compound, space group, method, TDDFT absorption depth at 30.4 nm [nm], TDDFT absorption depth at 58.4 nm [nm], TD-DFT reflectivity R at λ = 30.4 nm [%], TD-DFT reflectivity R at λ = 58.4 nm [%], absorption length ratio L_abs(30.4 nm)/L_abs(58.4 nm)
lithium aluminium chloride, I-4, LDA, 478.4, 13.6, 0.24, 6.5, 35.2